Calculated properties

Ga3Al4Sb7 in Imm2 by r²SCAN → volume per atom 29.2 Å³/atom